- CH2 adsorbed on the Ru(10-11) surface: rev-vdW-DF2 shortest bond from adsorbate C to surface Ru 2.06 Å, shortest bond from adsorbate H to surface Ru 1.83 Å, longest C-H bond length within the adsorbate 1.21 Å